Simulation summary

ordered Be$_{2}$Zr$_{0.5}$Ti$_{0.5}$ [Immm, no. 71], +1% biaxial strain in the (001) plane
functional: DFT-r2SCAN
lattice constant a: 3.762 Å
lattice constant b: 6.195 Å
lattice constant c: 6.538 Å
density: 3.818 g/cm³
mean distance to the nearest neighbour: 2.309 Å
shortest distance from Ti to its first shell of neighbours: 2.594 Å

NO2 [P-1], at 4 GPa
functional: HSE06+D3
lattice constant a: 3.775 Å
lattice constant b: 3.736 Å
lattice constant c: 4.878 Å
density: 2.329 g/cm³
mean distance to the nearest neighbour: 1.187 Å
shortest distance from O to its first shell of neighbours: 1.186 Å
observed: NO2 (solid, Im-3) at ambient pressure: density 1.979 g/cm³ (78 K)

AlB$_{2}$N$_{3}$ [P$\bar{4}$m2, no. 115], at 1.5 GPa
functional: DFT-HSE06
lattice constant a: 2.695 Å
lattice constant c: 11.82 Å
density: 3.505 g/cm³
mean distance to the nearest neighbour: 1.654 Å
shortest distance from N to its first shell of neighbours: 1.602 Å
longest distance from N to its first shell of neighbours: 1.806 Å

Nb$_{2}$PtS$_{4}$Se$_{2}$ [C2/m, no. 12]
functional: r²SCAN+D3(BJ)
lattice constant a: 12.17 Å
lattice constant b: 3.308 Å
lattice constant c: 9.936 Å
density: 6.110 g/cm³
mean distance to the nearest neighbour: 2.424 Å
β of the conventional cell: 115.0 °